Formula	Symmetry	System	Functional	Remark	Result
wurtzite aluminium nitride	-	Y_Al–Y_Al center, charge -1, spin 1/2, about Cs symmetry, nucleus: Al with 4 N at 1.87 to 1.90 Å, 5.33 Å from the atom with the most spin	DD-PBE0 on HSE06 geometries	the isotropic part lacks core polarization	²⁷Al Fermi contact coupling A_iso 30.6 MHz; ²⁷Al anisotropic hyperfine constant b (A∥ = a + 2b) 1.31 MHz
diffusion of the pair of substitutional Cl and a vacancy on Ti sites along the (011) twin boundary in C54 TiSi2	-	with a the shortest axis and c the longest	RPBE	not checked against measurements; the defect's lowest form includes an antisite, and might come apart	ΔE_seg (reference: same defect in bulk TiSi2, negative = segregation favored) -0.79 eV
glassy SiO2 of low density	-	reaction Si-O + NH3 → Si-NH2 + H-O of one molecule with one Si-O bond, representative scissile bond of 1.63 Å, attacked Si center 4-fold coordinated by O, departing O 2-fold by Si with a bond angle of 127°	r2SCAN on r2SCAN+rVV10 geometries	barely checked against measurements; the glass is a bond-switching model; other bonds change too; probably about 0.2 eV too low, to judge by coupled cluster on molecules; includes the molecule's move from another atom, where it may react more easily	activation energy Ea from the lowest-energy pre-reaction state at the bond 2.46 eV
tetragonal (P42/nmc) HfO2 with Sc on 6.25% of the cation sites and P on 6.25% of the cation sites	-	stress-free, one quasi-random Hf28Sc2P2O64 cell	r2SCAN+rVV10	the tetragonal cell is distorted, and is tetragonal only on average	CN_eff(Sc) 6.4; average bond length lav of Sc 2.156 Å; CN_eff(Hf) 6.4; average bond length lav of Hf 2.121 Å; CN_eff(P) 4.0; average bond length lav of P 1.560 Å
tungsten mononitride (WN)	Pm-3m	Ge_W, Δμi ≤ 0 and vacancy E_f ≥ 0 as the only bounds on the rich limits, no limits from other compounds	optB86b-vdW on r2SCAN geometries	not checked against measurements	solution energy of Ge under W-rich conditions, relative to bulk Ge 3.87 eV; solution energy of Ge under N-rich conditions, relative to bulk Ge 2.79 eV
near-interfacial O vacancy in the HfO2/InP(001) heterostructure (In-terminated substrate)	-	3.3 Å into the amorphous HfO2 from interface 1, the upper cation-terminated (001) face of InP against HfO2, at a site bonded to 4 Hf	hybrid DFT (HSE06)	one site in one model; one charge is only metastable; not converged with the cell's size; a lower structure may be missing; this method missed its lab check	Et − Ev (+2/0), a-HfO2 5.02 eV; depth of the (+2/0) defect level below the conduction band edge of amorphous HfO2 0.54 eV
In-Zn-O in the amorphous phase (In:Zn at. ratio 1:2)	-	O atom (neighbours Zn at 2.01 Å (which has 4 O), Zn at 2.01 Å (4 O), Zn at 2.04 Å (4 O), In at 2.21 Å (6 O)), undefected host, quenched structure no. 7	r2SCAN ΔSCF	not checked against measurements; a learned potential made the glass	O 1s BE shift vs. mean O BE of the defect-free film 0.22 eV
the reaction BH3* → BH2* + H* on Ir(111) precovered with 1.9 hfac per nm²	-	1.61 nm² cell, hfac: hexafluoroacetylacetonate	harmonic transition-state theory on optB88-vdW//rev-vdW-DF2	the same calculation in rev-vdW-DF2 missed its lab check on clean surfaces' barriers; any barrier to entering the layer is left out; no saddle was found on the path	log10 of the reactive sticking coefficient at 300 °C, neglecting site blocking by the layer 0.0
a single V adatom on bare Si(100), with buckled dimers (p(2×2))	-	-	r2SCAN+rVV10	this method missed its lab check on metal adatoms; may depend on the cell and k-mesh; functionals disagree on its spin; one such structure, met by chance	adsorption energy relative to the gas-phase atom after incorporation into or restructuring of the surface -4.863 eV
diffusion of the Si vacancy along the coincidence interface of Si-terminated CoSi2(111) with Ru(0001)	-	CSL-type match of 7:13 surface cells, in-plane rotation 5.2°, Ru strain 2% and 2%	DFT (PBEsol)	the same calculation in r2SCAN missed its lab check; an idealized interface	migration barrier in the easiest direction minus the bulk's, plus the segregation energy -0.91 eV
H-terminated 4H-SiC(0001) with one H bonded to every topmost Si	-	recoil ejection of SiH from the surface, kick 50° from the outward normal at a random open azimuth to the group SiH as a whole, which has 3 Si-C bonds to the surface and whose Si lies 1.49 Å below the highest atom, 0.98 nm² cell at 0 K, one trajectory after a recoil of 14.91 eV	r2SCAN molecular dynamics	-	normal component of the SiH kinetic energy after 8.36 fs 5.19 eV; normal component of the SiH kinetic energy after 17.41 fs 3.53 eV; normal component of the SiH kinetic energy after 29.84 fs 2.27 eV; normal component of the SiH kinetic energy after 43.39 fs 1.60 eV; normal component of the SiH kinetic energy after 59.97 fs 1.24 eV; normal component of the SiH kinetic energy after 78.38 fs 0.82 eV
hexagonal lanthanum(III) oxide	P-3m1	Co_La, charge 0, spin 2, about Cs symmetry, nucleus: La with 7 O at 2.37 to 2.83 Å, 3.95 Å from the atom with the most spin, mean of 2 alike	hybrid DFT (HSE06)	hardly checked against measurements for such a metal; the isotropic part lacks core polarization	¹³⁹La isotropic hyperfine coupling constant 4.04 MHz; ¹³⁹La dipolar hyperfine term A_dip (A∥ = A_iso + 2A_dip) 0.66 MHz
heavily selenium-doped GaAlAs2 (P-4m2) with 6.25% arsenic-site substitution (1.4×10²¹ cm⁻³)	-	ordered alloy supercell, periodic charge-neutral doping, pristine r2SCAN lattice constants, SOC not included	TASK on r2SCAN geometries	not checked against measurements	doped-to-undoped band velocity ratio at the Fermi surface, corrected for supercell band folding 0.98; spectral weight of the unfolded band at the Fermi surface 95 %; relative Se weight in the band's Fermi-surface states 4.4 %; pre-doping band weight on the replaced atom at EF 2.5 %
gas-phase ligand-exchange reaction MoO2Br2 + TiCl4 → MoO2BrCl + TiBrCl3	-	-	PW6B95-D3(BJ)//ωB97X-D3(BJ)	not checked against measurements; a lower saddle may exist	TS enthalpy at 298 K relative to separated reactants (singlet pathway, step 1 of 2) 19.1 kJ/mol
additional N atom in a-W36Si14N50	-	in one cell, at the most stable site, with nearby atoms Si 1.69, Si 1.74, W 2.15, W 2.30 Å away, without zero-point energy	RPBE on rescaled r2SCAN geometries	not checked against measurements; the glass itself settled at a site, which makes this unsure; a learned potential made the glass	absorption energy per atom at the most stable site relative to N2 gas -0.67 eV
cubic boron monoarsenide	-	Va_As, spin magnetic moments of 1 and 0 μB in charge states 0 and -1, respectively	hybrid DFT (HSE06)	the same atoms are lower as another defect; the spin is unsure; may be a broken-symmetry spin state	configuration coordinate displacement ΔQ for the 0/-1 transition 0.83 amu^½ Å; max. atomic displacement, 0/-1 0.04 Å
polar orthorhombic hafnium dioxide	Pca2_1	Si_Hf–Mg_Hf center, charge -3, spin 1/2, about C1 symmetry, nucleus: O with 1 Si at 1.67 Å, 1 Mg at 2.11 Å and 1 Hf at 2.14 Å, 1.67 Å from the atom with the most spin	DD-PBE0 on HSE06 geometries	the electron may be partly the host's own	isotropic ¹⁷O HFCC -42.7 MHz; A_dip(¹⁷O) (A∥ = A_iso + 2A_dip) -10.0 MHz; local spin population from Voronoi analysis 0.057 electrons
outward diffusion of C at the ferromagnetic Co(0001) surface	-	2.1 C atoms/nm², from its most stable site up to 2.15 Å deep to that on the surface	BEEF-vdW on rescaled rev-vdW-DF2 geometries	the same calculation in rev-vdW-DF2 missed its lab check	overall barrier height excluding zero-point energy 1.00 eV
Al(C2H5)Cl2/D0_23-ZrAl3(110) (Al-terminated)	-	-	detailed balance with unit sticking on r2SCAN+rVV10//rev-vdW-DF2	the same calculation in rev-vdW-DF2 missed its lab check on binding energies	common logarithm of the desorption rate coefficient k_des in s⁻¹ at 200 °C -4.2; common logarithm of the desorption rate coefficient k_des in s⁻¹ at 300 °C -0.4; common logarithm of the desorption rate coefficient k_des in s⁻¹ at 400 °C 2.2
OsAl	Pm-3m	freestanding 0.85-nm-thick (110)-oriented thin film, number of atomic layers N = 4	DFT (r2SCAN)	not checked against measurements	energy per atom relative to the bulk crystal at 0 K 0.517 eV per atom; effective surface energy γ_eff at 0 K (excess energy per nominal area) 2.61 J m⁻²
InAl3As4	P-43m	Nb_In, chemically ordered alloy	DFT (r2SCAN)	-	d_min(Nb–As), q = +2 2.51 Å; displacement of Nb from the lattice site in charge state +2 0.02 Å; d_min(Nb–As), q = +1 2.54 Å; displacement of Nb from the lattice site in charge state +1 0.01 Å; d_min(Nb–As), q = 0 2.57 Å; displacement of Nb from the lattice site in charge state 0 0.01 Å
reaction Ni(CH3CH(CH2)CH3)Cl* → NiCl* + CH3CH(CH2)CH3* on Al-terminated NiAl(100)	-	-	rev-vdW-DF2	the saddle has no imaginary mode on a rigid slab	Ni-C separation at the saddle point for the dissociating bond 3.42 Å; total net Bader charge of the adsorbed species in the TS geometry -2.83 e; ΔZPE‡ (forward) -0.02 eV
beta-gallia	-	Si_Ga–Li_Ga center, charge +1, spin 1, on the Ga site with 4 O at a mean 1.84 Å and the Ga site with 4 O at a mean 1.84 Å, about C1 symmetry, nucleus: O with 2 Ga at 1.90 to 2.01 Å and 1 Li at 1.95 Å, 2.95 Å from the atom with the most spin	r2SCAN on HSE06 geometries	in a test radical the isotropic part was over 25% off the all-electron value	isotropic ¹⁷O HFCC -51.3 MHz; A_dip(¹⁷O) (A∥ = A_iso + 2A_dip) -58.0 MHz
amorphous In-Ga oxide (In:Ga = 1:5)	-	O atom (bonded to 2 In and 1 Ga; 2.89 Å from the defect) at an O vacancy holding one H (charge -1; as H on metal; the missing O was bonded to 1 In and 2 Ga; nearest metals Ga at 1.8 Å, In at 2.1 Å, Ga at 2.1 Å, Ga at 3.4 Å and Ga at 3.6 Å)	DFT (r2SCAN)	not checked against measurements; a learned potential made the glass; metals trap two of the electrons, and in HSE06 such forms are almost never as stable as charge +1; without the cell's charged background, about 0.2 eV higher per unit of positive charge; with the core hole its sign may differ	initial-state O 1s core-level shift (CLS) from the mean O binding energy in the defect-free film -0.47 eV; initial-state oxygen 1s core-electron binding energy minus that of the same atom without the defect -0.17 eV
aluminium (Al)	Fm-3m	interstitial P diffusion	PBEsol on rescaled r2SCAN geometries	not checked against measurements; the barrier differs much at the rougher settings that chose the path	activation barrier for 3D migration neglecting zero-point vibrational energy 0.16 eV; migration energy Em for three-dimensional diffusion including r2SCAN ZPE 0.15 eV
bixbyite yttrium(III) oxide	-	Ge_Y–F_O center, charge -1, spin 1/2, on the Y site with 6 O at a mean 2.28 Å, about C1 symmetry, nucleus: Y with 1 F at 2.22 Å and 5 O at 2.23 to 2.34 Å, 3.48 Å from the atom with the most spin	PBEsol on HSE06 geometries	the isotropic part lacks core polarization	isotropic part of the ⁸⁹Y hyperfine tensor -11.2 MHz; A_dip(⁸⁹Y) (A∥ = A_iso + 2A_dip) -1.74 MHz
In-substituted AlN (P63mc, Al-site dopant fraction 2.78%, dopant concentration 1.3×10²¹ cm⁻³)	-	neutral dopants in a periodic supercell, undoped r2SCAN lattice parameters, without SOC	DFT (r2SCAN)	not checked against measurements	doping-induced valence band edge shift (aligned at the host cores) 0.012 eV; Bloch spectral weight of the VB edge 93 %; In character at the top of the valence band 2.0 %; EC(doped) − EC(undoped) with the host cores aligned -0.222 eV; unfolded weight at the conduction band edge Ec 93 %; CBM weight on In 12 %
hexagonal gallium mononitride	-	F_i–B_Ga center, charge 0, C1 but nearly Cs symmetry, local vibrational mode: the 3rd highest of 7	PBEsol at r2SCAN's lattice	may lie within the host's longitudinal optical band	harmonic frequency ω 774 1/cm
initially bare Si0.5Ge0.5(100)-p(2×2) with buckled dimers after adsorption of 0.8 O per nm²	-	removal of one surface atom as Si(g), in-plane supercell area: 1.23 nm2	HSE06//r2SCAN+rVV10	not checked against measurements; a rebuilt layer, which a real surface needn't reach; an upper bound; one random arrangement of the alloy	E_removal (easiest site found, any ligands from the surface) 5.15 eV
H-terminated Si(001)-(2×1) slab with both in-plane lattice constants changed by −3.0%	-	neutral Al atom on Si's site, computational cell spanning 2.22 nm^2	HSE06-D3(BJ)//r2SCAN+rVV10	its electronic state is in doubt; its k-points omit Γ, so the gap may be too wide	computed gap of the thin slab with its surface states (with Al in the third atomic layer (under a dimer row)) 0.35 eV; highest occupied level of the slab (with Al in the third atomic layer (under a dimer row), relative to vacuum) -5.20 eV; lowest unoccupied level of the slab (with Al in the third atomic layer (under a dimer row), relative to vacuum) -4.85 eV; computed gap of the thin slab with its surface states (with Al in the fourth atomic layer (between the dimer rows)) 0.22 eV; highest occupied level of the slab (with Al in the fourth atomic layer (between the dimer rows), relative to vacuum) -5.03 eV; lowest unoccupied level of the slab (with Al in the fourth atomic layer (between the dimer rows), relative to vacuum) -4.81 eV
rutile GeO2	P42/mnm	Fe on Ge's site, charge -1, spin 5/2, about D2h symmetry, nucleus: Ge with 6 O at 1.83 to 1.92 Å, 3.44 Å from the atom with the most spin, mean of 4 alike	PBEsol on HSE06 geometries	-	e²qQ/h of ⁷³Ge 25.0 MHz; local spin population from Voronoi analysis 0.004 electrons
[Au(SO4)2]3- in aqueous media	-	linear, singlet, ligand bound by 2 sulfuryl O; ligand, in any protonation state: sulfate	ωB97M-V/SMD//B3LYP-D4 with 12 explicit outer waters	-	sum of IAO charges on the outer-shell water molecules -0.64 e